Simulation summary

We ran PET-MAD-S 1.6+D3(BJ) (machine-learned potential) on a two-dimensional (2D) nanosheet of Ga2TeSe (2L, θ = 0°, Se-over-hollow registry) and found that its interlayer binding energy of the bilayer is 0.284 J/m2.
When a sheet of SnAt2 (two layers, turned 180°, At over Sn) is calculated with rVV10, the interlayer binding energy of the bilayer is 0.289 J/m2.
We ran r2SCAN+D3(BJ) on a two-dimensional (2D) nanosheet of Mg2Ga2S5 (bilayer, parallel stacking, S above subsurface S) and found that its interlayer binding energy of the bilayer is 0.273 J/m2.